ZrPdCu [I4mm, tetragonal] by DFT-r2SCAN => 11 component of the elastic stiffness tensor in Voigt notation 186 GPa, 12 component of the elastic stiffness tensor in Voigt notation 143 GPa, 13 component of the elastic stiffness tensor in Voigt notation 111 GPa, 33 component of the elastic stiffness tensor in Voigt notation 281 GPa, 44 component of the elastic stiffness tensor in Voigt notation 55.0 GPa, 66 component of the elastic stiffness tensor in Voigt notation 98.4 GPa
MgZn11Al [C2/m] by DFT-r2SCAN => mean atomic volume 15.2 Å³/atom
ErPdZn [P-62m] by DFT-r2SCAN => plasma frequency 3.88 eV, r.m.s. Fermi speed 3.98 ×10⁵ m/s, λ × ρ_0 14.7 ×10⁻¹⁶ Ω m², minimum plasma frequency 3.28 eV, maximum Drude plasma frequency 4.87 eV, resistivity × MFP along the best axis 9.29 ×10⁻¹⁶ Ω m²
HfNbFe2 [P4/mmm, tetragonal] by DFT-r2SCAN => reflectivity (450 nm) 54 %, reflectivity (550 nm) 56 %, reflectivity (633 nm) 57 %, reflectivity (650 nm) 57 %